DFT results

* NbP2 (C2/m): PBEsol d_avg (P site to first-shell neighbours) 2.637 angstrom